First-principles data

compound & symmetry & case & theory & remark & result \\
\hline
crystalline germanium (Fd-3m) with 8.1×10²⁰ cm⁻³ of nitrogen impurities occupying 1.85% of the lattice sites & - & periodic dopants in charge state q = 0, undoped lattice parameters from r2SCAN, w/o SOC, CB edge taken as Ec(L) & LAK on r2SCAN geometries & not checked against measurements & energy of the conduction valley at Γ relative to the band edge (undoped host) 0.032 eV; energy of the conduction valley at 0.81 of the way from Γ to X relative to the band edge (undoped host) 0.301 eV \\
4H-SiC & No. 186 & B replacing Si next to B replacing Si, 4H polytype, charge -1, spin 1/2, on the hexagonal site of Si and the hexagonal site of Si, about C1 symmetry, nucleus: C with 1 B at 1.66 Å and 3 Si at 1.89 to 1.92 Å, 3.17 Å from the atom with the most spin & DFT-HSE06 & - & isotropic ¹³C hyperfine coupling a 9.07 MHz; axial ¹³C hyperfine coupling b (A∥ = a + 2b) 3.05 MHz; net spin on the atom (in its Voronoi cell) 0.026 electrons; net s spin on the atom (in its PAW sphere) 0.002 electrons; net p spin on the atom (in its PAW sphere) 0.015 electrons \\
Cr/h-BN (one Cr atom, pristine unsupported monolayer) & - & adsorption site, 72-atom periodic sheet & r2SCAN+rVV10 & - & highest filled level relative to the vacuum (on the atom's side) -3.71 eV; lowest empty level relative to the vacuum (on the atom's side) -1.45 eV \\
the reaction Ru(dmbd)(CO)* → Ru(dmbd)* + CO* on Ru(10-15) & - & dmbd: 2,3-dimethylbutadiene & r2SCAN+rVV10//rev-vdW-DF2 & this method puts whole depositions too far uphill & reaction energy (each species adsorbed separately) -0.17 eV \\
(101)-oriented alpha-cristobalite SiO2 with 4.9 Q3 Si-OH surface sites per nm² & - & band of the bend of OH bonded to Si (the 2nd highest in wavenumber of 3 such; one mode per cell) at the reacting site after the step Mo(CO)6 → Mo(CO)5* + CO, simulation cell of 1.6 nm² & rev-vdW-DF2 & such values missed their lab check in r2SCAN+rVV10; the product may have lower forms & harmonic wavenumber 870 cm-1 \\
β-phase Si3N4 (0001) surface functionalized with OH at 6.0 groups/nm² and NH at 6.0 groups/nm² & - & etch step (*N)2(*NH)Si(OH) + HF(g) + HF(g) → (*N)2SiF(OH)···*NH2 + HF(g) (HF adding across the Si-N back bond (to *NH), with a second HF as the proton's relay), in-plane cell area of 1.50 nm² & HSE06-D3(BJ)//r2SCAN+rVV10 & r2SCAN+rVV10 missed its lab check on barriers; a higher saddle may lie on the way; the surface is metastable, as it has a lower form & activation barrier (from the adsorbed state) 0.99 eV; transition-state energy (relative to the separated reactants) -0.09 eV; reverse barrier (from an intermediate) 0.73 eV; overall barrier (largest rise from any state to a later one, desorption included) 1.58 eV \\
wz-Al0.67Sc0.33N with Hf and compensating vacancies on 12.5% and 4.17% of the cation lattice sites, respectively & - & stress-free, Al24Sc16Hf6N48 SQS supercell, one configuration & r2SCAN+rVV10 & - & mean Born effective charge of N (perpendicular to c) -2.83 e; mean Born effective charge of N (along c) -3.14 e \\
gaseous ZrCl3(NCO) & - & name: trichloro(isocyanato)zirconium & ωB97X-D3(BJ) & - & zero-point energy 0.467 eV; lowest harmonic wavenumber 27 cm-1; highest harmonic wavenumber 2339 cm-1 \\
Ta,N-codoped polar orthorhombic ZrO2 (Pca2₁) with Ta on 3.12% of cation sites and N on 1.56% of anion sites & - & unstressed, one Zr31TaO63N SQS, uniform polarization inversion, SA-type oxygen displacement across the cation planes, Pbcm structure on the path & DFT-PBEsol & not checked against measurements & switching barrier 133.1 meV per formula unit; energy of the reversed state relative to the start, with the dopants left in place 3.2 meV per formula unit; spontaneous polarization (half the charge switched along c) 66.2 μC/cm² \\
zinc-blende AlAs & - & Sb replacing Al, neutral defects at 1e20 cm⁻³ & PBEsol (partly with r2SCAN force constants) + T-matrix and Boltzmann transport & the same calculation in r2SCAN missed its lab check; from a small supercell, whose images affect the defect strongly & lattice thermal conductivity at 300 K (free paths limited by boundaries to 20 nm) 5.67 W/(m K); lattice thermal conductivity at 300 K (free paths limited by boundaries to 100 nm) 10.3 W/(m K); lattice thermal conductivity at 300 K (free paths limited by boundaries to 1000 nm) 14.9 W/(m K) \\
monoclinic ZrO2 & No. 14 & In replacing Zr, defect charge -1, excluding free-carrier scattering, n_def = 1×10²⁰ cm⁻³, cell with a < b < c & HSE06 (partly with r2SCAN force constants) + T-matrix and Boltzmann transport & the same calculation in r2SCAN missed its lab check on dopants that give free carriers; the defect's scattering is probably a little low; the host's anharmonic force constants fit less well than usual & lattice thermal conductivity at 300 K (along a) 10.1 W/(m K); lattice thermal conductivity at 300 K (along b) 12.0 W/(m K); lattice thermal conductivity at 300 K (perpendicular to a and b) 8.95 W/(m K) \\
gaseous BClBr & - & name: bromochloroboron & CCSD(T)//ωB97X-D3(BJ) & - & adiabatic ionization energy 7.23 eV \\
MoOI2/Mo(111) adsorption system & - & - & detailed balance with unit sticking on optB88-vdW//rev-vdW-DF2 & the same calculation in rev-vdW-DF2 missed its lab check on binding energies; a bond is so stretched that an adsorbate may be little more than its pieces & log10 of the desorption rate constant in s⁻¹ (200 °C) -56.4; log10 of the desorption rate constant in s⁻¹ (300 °C) -43.3; log10 of the desorption rate constant in s⁻¹ (400 °C) -34.1 \\
bare CoSi2(111) slab whose topmost trilayer is Si–Co–Si & - & surface Co atom (bonded to 7 Si, and to S of the adsorbate; 0.2 Å below the adsorbate-free surface's top heavy atom) beside intact adsorbed SOCl2, surface coverage 0.91 nm⁻² & PBEsol ΔSCF on r2SCAN+rVV10 geometries & its lab check passed, but had no case like this; at best metastable, as a reacted form is lower & core-level Co 2p3/2 binding-energy shift (relative to the substrate's own line) 0.11 eV \\
vapor-phase ligand metathesis of HfCl4 with Zn(C2H5)2 giving Hf(C2H5)Cl3 and Zn(C2H5)Cl & - & - & ωB97X-D3(BJ) & - & Hf-Cl distance (reacting bond in the first reactant) 2.31 Å; Hf-Cl Mayer bond order (reacting bond in the first reactant) 1.17; Hirshfeld charge on the Hf in the first reactant 0.66 e; Zn-C distance (reacting bond in the second reactant) 1.96 Å; Zn-C Mayer bond order (reacting bond in the second reactant) 0.97; Hirshfeld charge on the Zn in the second reactant 0.48 e \\
aqueous conversion of [Ti(C6H7O7)(OH)(H2O)3]²⁺ (distorted octahedral, singlet, ligand bound by 1 alcohol O and 1 carboxyl O, protonated at carboxyl O ×3) to [Ti(C6H7O7)(OH)(H2O)4]²⁺ (octahedral, singlet, ligand bound by 1 alcohol O, protonated at carboxyl O ×3) & - & balanced by liquid water; ligand, in any protonation state: citrate & LC-ωPBE-D3(BJ)/SMD//B3LYP-D4 with no outer waters & not checked against measurements & standard Gibbs energy change at 25 °C 35.2 kJ/mol \\
the reaction SiCl2CH3* → CH3* + SiCl2* on Cu(111) & - & - & harmonic transition-state theory on optB88-vdW//rev-vdW-DF2 & the same calculation in rev-vdW-DF2 missed its lab check on barriers & log10 of the forward rate constant in s⁻¹ (200 °C) -1.2; log10 of the forward rate constant in s⁻¹ (300 °C) 1.2; log10 of the forward rate constant in s⁻¹ (400 °C) 2.8; log10 of the backward rate constant in s⁻¹ (300 °C, per site at unit coverages) 9.5 \\
clean α-Al2O3(0001) surface & - & ordered monolayer of the amine C12H27N (R-NH2 → RNH2*, R = dodecyl), 1-molecule cell, 5.11 molecules/nm² & r2SCAN+rVV10 on rev-vdW-DF2 geometries & not checked against measurements & reaction energy per molecule (from the uncoated surface and the gas, negative if favourable) -2.46 eV \\
gas-phase dissociative ionization e⁻ + NiPr → iPr⁺ + N + 2 e⁻ & - & parent molecule: isopropylnitrene & B2GP-PLYP-D3(BJ)//ωB97X-D3(BJ) & not checked against measurements & thermochemical threshold energy at 0 K 10.33 eV \\
(111) surface of platinum carrying 0.9 F per nm² on the terrace & - & etch step *PtF5 + *F → PtF6(g) (the Pt is an adatom, and takes F from the terrace), cell area 1.07 nm² & r2SCAN+rVV10 & its electronic state is in doubt; other bonds change too & Bader charge of the reacting F atom at the transition state -0.55 e \\
wurtzite ZnO with 4.17% Li and 4.17% Al on the cation sublattice & - & stress-free, Zn44Li2Al2O48 SQS supercell, one configuration, monodomain & DFT-r2SCAN & not checked against measurements & elastic constant C11 204 GPa; elastic constant C12 121 GPa; elastic constant C13 105 GPa; elastic constant C33 213 GPa; elastic constant C44 39 GPa \\
slab model of the orthorhombic Pca21 Hf0.5Zr0.5O2 (100) surface (free-standing, 6 cation layers) & - & polarization along the c axis, alternating Hf/Zr layers, coverage of 2 HF per 26 Å² on each surface & r2SCAN+rVV10 & not checked against measurements; sensitive to the arrangement of H; the k-mesh can miss a band edge & electron affinity (from the bulk band edge, polarization's positive face) 3.02 eV; electron affinity (from the bulk band edge, polarization's negative face) 3.20 eV \\
amorphous 2:2:1 indium-gallium-zinc oxide & - & H atom (of a hydroxyl; nearest O at 0.986 and 1.88 Å; its O has Zn at 2.05 Å (which has 4 O), In at 2.21 Å (5 O), Zn at 2.21 Å (5 O)) at interstitial H (charge -1; as a hydroxyl; nearest metals Zn at 2.5 Å, In at 2.7 Å, In at 2.8 Å, Ga at 2.9 Å and Zn at 2.9 Å) & HSE06 on r2SCAN geometries & such values missed their lab check, which had only other elements; a learned potential made the glass; it may ionize in a larger cell; metals trap two of the electrons, and in HSE06 such forms are almost never as stable as charge +1; includes a lasting rearrangement of the glass & quadrupole coupling C_Q of ²H 0.235 MHz; field-gradient asymmetry η 0.05 \\
Ag & No. 225 & migration of a substitutional Zr impurity atom into a neighboring V_Ag, migration path of 2.9 Å, initial-to-final site vector (0, 0.5, 0.5) in crystal coordinates & DFT-r2SCAN & not checked against measurements; may depend on the cell's size & energy barrier 0.51 eV \\